Calculated properties

1. CaMnSb₂ (P4/nmm, no. 129), (101) surface plane, 7.9 Å thick film: HSE06 (remark: not the ground state) net moment 0.85 μB/atom
2. InAlTe3 (P21/c), (010) surface, 16.2 Å film: TASK (remark: doubtful: the cells may differ in a second way, such as a distortion that only some of them made, so their differences needn't come from the stated change) ionization energy 5.79 eV
3. Bi₄S₂SeTe₃ (Imm2, no. 44): MACE-MPA-0 (machine-learned potential) volume 30.9 Å³/atom
4. Au₃CaZn₃, slab cut parallel to the (0001) plane, roughly 10 angstroms thick, using the ordered phase's crystallographic axes, outermost calcium atoms replaced by lanthanum: HSE06 (remark: doubtful) density of states within about 0.2 eV of the Fermi level 0.251 states/eV per atom
5. PtRhScSn (I4̄m2, no. 119), (100) surface plane, 4.2 Å thick film: r2SCAN+D3(BJ) calculated band gap 0.00 eV
6. ordered Sn₀.₁₂₅Ge₀.₆₂₅Si₀.₂₅ (P3m1, no. 156), point defect As_Si (site 4 of 4), 1 in every 12 substituted: PET-OMAD-S (machine-learned potential) substitution energy 0.38 eV
7. IrBiS (Pca21), (100) surface, 9.2 Å film: HSE06 calculated band gap 0.42 eV
8. ordered Ge₀.₁₂₅Si₀.₈₇₅ (Pmn2₁, no. 31), point defect P_Ge, 1 in every 4 substituted: r²SCAN (remark: doubtful) substitution energy 0.28 eV